According to rev-vdW-DF2, MoF₆/Mo₃Si(110) (Si termination, N(CH₃)₂ precoverage 3.0 nm⁻²) (cell cross-section 1.35 nm^2) (remark: this method missed its lab check on clean surfaces; the layer rearranges into a higher form than its reference, and a lower one may exist) has an adsorption energy (negative values indicate binding) of -1.86 eV and a ΔΔE_ads vs. clean surface (positive = weaker binding) of 0.11 eV.
At the r²SCAN+rVV10//rev-vdW-DF2 level, AlH2(Me-amd) adsorbed on Al/Cu-terminated η2-CuAl(001) (axes b < c < a) (Me-amd: N,N'-dimethylacetamidinate) (remark: the same calculation in rev-vdW-DF2 missed its lab check) shows an adsorption energy (negative values indicate binding) of -2.55 eV and an E_form using solid Al and CH₄, NH₃ and H₂ gases as references of 2.20 eV.
According to RPBE-D3//r²SCAN+rVV10, HCOOH on the chlorinated (1̄11) surface of monoclinic HfO₂, carrying 2.3 terminal and 6.9 bridging Cl per nm² (non-dissociative adsorption, θ = 0.76 nm⁻²) (remark: not checked against measurements) has an E_ads (negative for stable adsorption) of -0.11 eV.
At the rev-vdW-DF2 level, WCl₆* on CH₃-precovered Si-terminated t-WSi₂(112) (4.8 CH₃ per nm²) (cell cross-section 1.24 nm^2) (remark: this method missed its lab check on clean surfaces; includes a transfer of charge that depends on the cell, and is probably overstated) shows an adsorption energy (negative values indicate binding) of -0.94 eV.
According to RPBE//rev-vdW-DF2, HCl adsorbed on the Ru/Si-terminated (110) facet of RuSi with CsCl-type structure at an Cl precoverage of 3.1 per nm² (cell cross-section 0.97 nm^2) (remark: the same calculation in rev-vdW-DF2 missed its lab check on clean surfaces; an adsorbed state may be short-lived) has an adsorption energy (negative values indicate binding) of 0.28 eV and a ΔΔE_ads vs. clean surface (positive = weaker binding) of 0.10 eV.
According to RPBE//rev-vdW-DF2, RuH₂(PF₃)₄(ads) on RuAl(100) with Al termination and a precoverage of 14.9 Al/nm² (cell cross-section 1.61 nm^2) (remark: the same calculation in rev-vdW-DF2 missed its lab check on clean surfaces; the layer is metastable) has an adsorption energy (negative values indicate binding) of 0.44 eV.
At the RPBE//rev-vdW-DF2 level, Pt(111) with adsorbed BH₃ (remark: the same calculation in rev-vdW-DF2 missed its lab check) shows an adsorption energy (negative values indicate binding) of -1.69 eV.
At the RPBE//rev-vdW-DF2 level, MoOF₄ adsorbed on B-precovered Mo(110) with 23.2 B atoms per nm² (cell cross-section 1.12 nm^2) (remark: the same calculation in rev-vdW-DF2 missed its lab check on clean surfaces) shows an adsorption energy (negative values indicate binding) of 0.05 eV.
At the optB88-vdW//rev-vdW-DF2 level, CH₃-precovered Ru(0001) (5.9 CH₃ per nm²) with adsorbed RuOF₄ (cell cross-section 1.02 nm^2) (remark: the same calculation in rev-vdW-DF2 missed its lab check on clean surfaces) shows an adsorption energy (negative values indicate binding) of -4.66 eV and a ΔΔE_ads vs. clean surface (positive = weaker binding) of 0.03 eV.
At the HSE06-D3//r²SCAN+rVV10 level, octafluorocyclobutane adsorbed on hydroxylated bixbyite Y2O3(111), with 3.1 bridging OH per nm² (non-dissociative adsorption, θ = 0.52 nm⁻²) (remark: not checked against measurements) shows an E_ads (negative for stable adsorption) of -0.48 eV.
According to rev-vdW-DF2, Co(CH₂CHCH₂)(CO)₃(ads) on CoSi₂(111) with Si termination and a precoverage of 16.1 Si/nm² (cell cross-section 1.49 nm^2) (remark: this method missed its lab check on clean surfaces) has an adsorption energy (negative values indicate binding) of -0.97 eV.
At the r²SCAN+rVV10//rev-vdW-DF2 level, CH₃CH(CH₃)OH adsorbed on Cl-precovered Ir(111) with 7.8 Cl atoms per nm² (cell cross-section 1.03 nm^2) (remark: the same calculation in rev-vdW-DF2 missed its lab check on clean surfaces; the layer rearranges into a higher form than its reference, and a lower one may exist; the search may have missed a lower arrangement of the layer) shows an adsorption energy (negative values indicate binding) of -0.72 eV and a ΔΔE_ads vs. clean surface (positive = weaker binding) of 0.36 eV.
According to rev-vdW-DF2//r²SCAN+rVV10, acetic acid adsorbed on bare monoclinic ZrO2(001) (coverage 0.93 per nm², intact) (remark: the surface is metastable, as it has a lower form; a bond of the surface opens) has an E_ads (negative for stable adsorption) of -2.36 eV.
At the vdW-DF2 level, the W(CO)₆ adsorption complex on clean Ni(111) (non-dissociative adsorption, θ = 1.20 nm⁻²) (remark: the same calculation in r2SCAN+rVV10 missed its lab check; at best metastable, as a reacted form is lower in r2SCAN+rVV10) shows an E_ads (negative for stable adsorption) of -0.40 eV.
According to rev-vdW-DF2//r²SCAN+rVV10, aniline adsorbed on hydroxylated MgO(111), with 13.1 bridging OH per nm² (non-dissociative adsorption, θ = 1.09 nm⁻²) (remark: not checked against measurements) has an E_ads (negative for stable adsorption) of -0.48 eV.
At the r²SCAN+rVV10//rev-vdW-DF2 level, NH-precovered Rh(211) (9.4 NH per nm²) with adsorbed N₂ (cell cross-section 1.07 nm^2) (remark: the same calculation in rev-vdW-DF2 missed its lab check on clean surfaces; the slab's lower magnetic state isn't used) shows an adsorption energy (negative values indicate binding) of -0.35 eV and a ΔΔE_ads vs. clean surface (positive = weaker binding) of 0.58 eV.